* (010) Co3Mo2Si4 surface (Imm2, #44), film 11.6 angstroms in thickness: optPBE-vdW (remark: doubtful: it includes the strain energy of another functional's geometry) surface formation energy 2.30 J/m2
* (11-20) Al6Au3Co surface (P3m1, #156), film 4.2 angstroms in thickness: PBEsol surface formation energy 1.26 J/m2
* cubic Cs2NaAlF6 (Fm-3m), (110) surface, 12.1 Å film: r²SCAN+D3(BJ)+SOC (remark: doubtful: it includes the strain energy of another functional's geometry) surface formation energy 0.51 J/m2
* Pd3AuZn (C2/c), (001) surface, 4.5 Å film: PBEsol surface formation energy 1.43 J/m2
* (001) NbCa2N3 surface (C2/c, #15), film 7.9 angstroms in thickness: HSE06 surface formation energy 1.37 J/m2
* (010) Cd2SrK2O4 surface (C2/m, #12), film 3.7 angstroms in thickness: r2SCAN surface formation energy 0.59 J/m2
* Hf6CuAs2 (P-62m), (10-10) surface, 19.0 Å film: r2SCAN surface formation energy 1.82 J/m2
* RhCo4 (I4/mmm), (110) surface, 7.2 Å film: r2SCAN surface formation energy 2.33 J/m2